DFT results

[r²SCAN] YbFe4Ge2 (0 0 1) (P4_2/mnm), 9.4 Å film (remark: doubtful: it includes the strain energy of another functional's geometry): surface formation energy = 1.51 J/m^2